Computed values

CeHfRe4 in P-3m1
functional: GGA-PBE
average volume per atom: 18.2 Å³ per atom

Nd4PO4Cl in P-3m1
functional: r²SCAN
formation energy: -3.13 eV atom⁻¹

rutile SnO2 in P42/mnm
functional: r2SCAN+rVV10
formation energy: -1.95 eV atom⁻¹
expt.: formation enthalpy = -580.7 kJ/mol (tetragonal, 298 K)

HO–Si(O)–O–Si–CCH dimer configuration under an applied strain of +0.5%
functional: VASP (PBE, half hole)
O 1s binding energy shift: -0.05 eV
right-atom Si 2p core level shift: 1.40 eV